formula; symmetry; case; method; remark; calculated bandgap [eV]
La3AgAu; Cmcm, #63; -; PBEsol; -; 0.00
Zr3Te; P4/mmm, #123; -; HSE06; -; 0.00
HfAuCuZn(110) surface; F-43m, #216; 8.9 Å film; LDA; -; 0.00
Ti2Sn3S6Se4; C2/m, #12; 2D sheet, 2 layers; HSE03; -; 0.00
Pd3In; Fmmm, #69; -; HSE06; -; 0.00
Ca5MnP4; Cm, #8; -; HSE12s; not the ground state; 1.60
Fe2PdNi; I4/mmm; (100) surface, 5.4 Å film; PBEsol+DMFT; -; 0.00
Ta5Pt(110) surface; C2/m, #12; 9.5 Å film; HSE06; -; 0.00
Ag2Cu7; Immm, #71; -; r²SCAN; -; 0.00
ScLaSe3; P2_1/m, #11; -; PBEsol; -; 0.67
Mg4ScRh5(110) surface; P4/mmm, #123; 6.6 Å film; LDA; -; 0.00
RuAsTe; P21/c; -; rSCAN; -; 1.06
Cs2Ga2As2O; C2/m, #12; -; HISS+SOC; -; 1.87
Cu8Si(101) surface; I4/mmm, #139; 13.1 Å film; PBEsol; -; 0.00
Co2NiCu2(110) surface; I4mm, #107; 5.2 Å film; PBEsol; -; 0.00
Ba2AuP; R-3m; (11-20) surface, 9.3 Å film; HSEsol+SOC; -; 1.01